Relaxed structures from a DFT study of the reaction Si-H* + Si(OEt)4 → Si-OEt* + SiH(OEt)3 (ligand's swap with surface hydrogen) on Si(100)-(2×1), with one H on each dimer atom

They can include metastable forms, forms that only their symmetry keeps from distorting, and reference structures, such as a clean host or a free molecule. Many lattices were held, and may come from another functional. Learned potentials proposed many of the starting structures, and made any amorphous part.

A slab (2 C, 28 H, 1 O and 56 Si atoms), relaxed in r2SCAN+rVV10 with the first 32 atoms held:
87
Lattice="10.8715 0 0 0 10.8715 0 0 0 30" pbc="T T F"
H 0.806 0.806 6.005
H 6.239 0.804 6
H 1.912 1.912 6.005
H 7.35 1.914 6
H 3.524 3.524 6.005
H 8.957 3.522 6
H 4.63 4.63 6.005
H 10.068 4.632 6
H 0.804 6.239 6
H 6.242 6.242 6.005
H 7.348 7.348 6.005
H 1.914 7.35 6
H 3.522 8.957 6
H 8.959 8.959 6.005
H 4.632 10.068 6
H 10.066 10.066 6.005
Si 0 0 6.928
Si 5.436 0 6.928
Si 2.718 2.718 6.928
Si 8.154 2.718 6.928
Si 0 5.436 6.928
Si 5.436 5.436 6.928
Si 2.718 8.154 6.928
Si 8.154 8.154 6.928
Si 4.077 1.359 8.287
Si 9.513 1.359 8.287
Si 1.359 4.077 8.287
Si 6.795 4.077 8.287
Si 4.077 6.795 8.287
Si 9.513 6.795 8.287
Si 1.359 9.513 8.287
Si 6.795 9.513 8.287
Si 8.131 0.022 9.642
Si 5.46 2.691 9.64
Si 10.849 2.74 9.642
Si 8.176 5.417 9.642
Si 2.695 5.458 9.641
Si 0.022 8.129 9.642
Si 5.413 8.178 9.643
Si 2.741 10.849 9.641
Si 1.359 1.357 10.916
Si 4.077 4.072 10.911
Si 6.798 6.8 10.919
Si 9.511 9.51 10.916
Si 6.795 1.356 11.083
Si 9.512 4.079 11.077
Si 1.359 6.794 11.081
Si 4.076 9.513 11.08
Si 2.72 2.715 12.23
Si 5.439 5.43 12.22
Si 8.157 8.157 12.242
Si 0.004 10.863 12.229
Si 8.154 2.72 12.476
Si 0.001 5.432 12.48
Si 2.718 8.153 12.48
Si 5.435 10.867 12.483
Si 9.596 1.291 13.708
Si 4.001 1.432 13.723
Si 1.436 3.997 13.719
Si 6.718 4.151 13.717
Si 4.152 6.71 13.705
Si 9.444 6.867 13.725
Si 6.871 9.443 13.736
Si 1.282 9.582 13.727
Si 2.21 0.505 14.94
Si 0.509 2.209 14.939
Si 4.929 3.225 14.936
Si 3.227 4.928 14.931
Si 7.648 5.938 14.933
Si 5.938 7.632 14.924
Si 10.36 8.66 14.94
Si 8.669 10.398 14.944
H 2.589 0.131 16.335
H 0.129 2.588 16.331
H 5.302 2.86 16.333
H 2.855 5.31 16.326
H 8.015 5.564 16.332
H 5.533 7.976 16.319
H 10.729 8.294 16.342
O 8.315 0.073 16.462
H 5.647 10.578 16.595
H 7.615 9.099 17.141
C 7.597 10.163 17.423
C 6.176 10.661 17.55
H 6.167 0.839 17.853
H 5.628 10.076 18.294
H 8.131 10.256 18.375

A slab (2 C, 28 H, 1 O and 56 Si atoms), relaxed in r2SCAN+rVV10 with the first 32 atoms held:
87
Lattice="10.8715 0 0 0 10.8715 0 0 0 30" pbc="T T F"
H 0.806 0.806 6.006
H 6.239 0.804 6
H 1.912 1.912 6.006
H 7.35 1.914 6
H 3.524 3.524 6.006
H 8.957 3.522 6
H 4.63 4.63 6.006
H 10.068 4.632 6
H 0.804 6.239 6
H 6.242 6.242 6.006
H 7.348 7.348 6.006
H 1.914 7.35 6
H 3.522 8.957 6
H 8.959 8.959 6.006
H 4.632 10.068 6
H 10.066 10.066 6.006
Si 0 0 6.928
Si 5.436 0 6.928
Si 2.718 2.718 6.928
Si 8.154 2.718 6.928
Si 0 5.436 6.928
Si 5.436 5.436 6.928
Si 2.718 8.154 6.928
Si 8.154 8.154 6.928
Si 4.077 1.359 8.287
Si 9.513 1.359 8.287
Si 1.359 4.077 8.287
Si 6.795 4.077 8.287
Si 4.077 6.795 8.287
Si 9.513 6.795 8.287
Si 1.359 9.513 8.287
Si 6.795 9.513 8.287
Si 8.131 0.023 9.643
Si 5.459 2.695 9.642
Si 10.848 2.74 9.643
Si 8.177 5.414 9.641
Si 2.695 5.459 9.643
Si 0.024 8.129 9.642
Si 5.414 8.178 9.643
Si 2.74 10.849 9.642
Si 1.357 1.356 10.918
Si 4.077 4.076 10.917
Si 6.798 6.797 10.918
Si 9.513 9.51 10.915
Si 6.794 1.36 11.083
Si 9.509 4.075 11.079
Si 1.36 6.794 11.083
Si 4.077 9.516 11.079
Si 2.717 2.716 12.232
Si 5.439 5.435 12.23
Si 8.158 8.154 12.236
Si -0.001 10.865 12.233
Si 5.436 0 12.482
Si 8.154 2.717 12.483
Si 10.869 5.43 12.477
Si 2.723 8.155 12.479
Si 9.584 1.277 13.721
Si 4 1.434 13.726
Si 1.429 3.997 13.72
Si 6.718 4.154 13.726
Si 4.158 6.722 13.718
Si 9.441 6.863 13.722
Si 6.874 9.442 13.725
Si 1.289 9.584 13.722
Si 2.208 0.505 14.942
Si 0.503 2.206 14.939
Si 4.913 3.24 14.937
Si 3.214 4.939 14.93
Si 7.647 5.943 14.943
Si 5.946 7.648 14.94
Si 10.387 8.637 14.943
Si 8.69 10.335 14.948
H 2.587 0.129 16.337
H 7.636 1.785 16.297
H 0.125 2.583 16.333
H 5.264 2.889 16.344
H 2.842 5.314 16.326
H 8.022 5.563 16.338
H 5.566 8.024 16.334
H 10.759 8.267 16.341
H 6.377 0.536 16.35
O 8.324 10.711 16.517
C 7.341 0.843 16.787
C 7.22 1.031 18.279
H 6.473 1.797 18.503
H 8.177 1.342 18.702
H 6.916 0.097 18.757

A slab (2 C, 28 H, 1 O and 56 Si atoms), relaxed in r2SCAN+rVV10 with the first 32 atoms held:
87
Lattice="10.8715 0 0 0 10.8715 0 0 0 30" pbc="T T F"
H 0.806 0.806 6.006
H 6.239 0.804 6
H 1.912 1.912 6.006
H 7.35 1.914 6
H 3.524 3.524 6.006
H 8.957 3.522 6
H 4.63 4.63 6.006
H 10.068 4.632 6
H 0.804 6.239 6
H 6.242 6.242 6.006
H 7.348 7.348 6.006
H 1.914 7.35 6
H 3.522 8.957 6
H 8.959 8.959 6.006
H 4.632 10.068 6
H 10.066 10.066 6.006
Si 0 0 6.928
Si 5.436 0 6.928
Si 2.718 2.718 6.928
Si 8.154 2.718 6.928
Si 0 5.436 6.928
Si 5.436 5.436 6.928
Si 2.718 8.154 6.928
Si 8.154 8.154 6.928
Si 4.077 1.359 8.287
Si 9.513 1.359 8.287
Si 1.359 4.077 8.287
Si 6.795 4.077 8.287
Si 4.077 6.795 8.287
Si 9.513 6.795 8.287
Si 1.359 9.513 8.287
Si 6.795 9.513 8.287
Si 8.131 0.023 9.643
Si 5.46 2.694 9.642
Si 10.848 2.74 9.642
Si 8.177 5.414 9.641
Si 2.696 5.458 9.642
Si 0.024 8.13 9.643
Si 5.413 8.178 9.641
Si 2.738 10.85 9.642
Si 1.354 1.357 10.92
Si 4.078 4.075 10.914
Si 6.796 6.796 10.915
Si 9.513 9.512 10.916
Si 6.797 1.36 11.083
Si 9.512 4.076 11.08
Si 1.361 6.795 11.082
Si 4.075 9.513 11.078
Si 2.72 2.715 12.228
Si 5.438 5.435 12.227
Si 8.158 8.152 12.231
Si 10.868 10.867 12.238
Si 5.432 0 12.476
Si 8.157 2.719 12.483
Si 0.001 5.433 12.478
Si 2.723 8.153 12.482
Si 9.581 1.28 13.732
Si 4.002 1.434 13.722
Si 1.439 4 13.716
Si 6.72 4.155 13.72
Si 4.158 6.715 13.72
Si 9.441 6.867 13.721
Si 6.86 9.432 13.713
Si 1.287 9.583 13.722
Si 2.21 0.506 14.938
Si 0.511 2.212 14.932
Si 4.932 3.224 14.938
Si 3.228 4.927 14.935
Si 7.648 5.944 14.939
Si 5.944 7.644 14.941
Si 10.369 8.657 14.93
Si 8.637 10.35 14.941
H 2.581 0.134 16.336
H 0.147 2.6 16.327
H 5.308 2.849 16.333
H 2.85 5.303 16.33
H 8.023 5.567 16.334
H 5.565 8.023 16.333
H 10.737 8.283 16.33
O 8.13 10.69 16.476
H 10.077 0.092 17.177
C 9.036 0.211 17.513
H 8.879 1.277 17.716
H 8.96 9.19 18.531
C 8.782 10.247 18.745
H 7.748 10.362 19.077
H 9.447 10.554 19.557

A free molecule (6 C, 16 H, 3 O and 1 Si atoms), relaxed in r2SCAN+rVV10:
26
pbc="F F F"
H -0.892 -0.246 -2.428
Si -0.535 -0.126 -1.001
C 0.783 3.544 -0.322
C 0.846 2.182 -0.97
O -0.284 1.416 -0.544
H 0.807 3.451 0.766
H -0.137 4.061 -0.603
H 1.634 4.154 -0.636
H 1.767 1.658 -0.69
H 0.832 2.277 -2.064
C 2.103 -2.853 -0.006
C 1.024 -2.317 -0.917
O 0.86 -0.917 -0.678
H 3.044 -2.326 -0.179
H 1.822 -2.72 1.042
H 2.262 -3.919 -0.19
H 1.295 -2.471 -1.969
H 0.076 -2.843 -0.737
C -2.504 0.351 1.868
C -1.819 -0.846 1.247
O -1.794 -0.74 -0.181
H -3.518 0.454 1.476
H -2.564 0.231 2.954
H -1.953 1.266 1.646
H -0.797 -0.951 1.633
H -2.359 -1.769 1.482
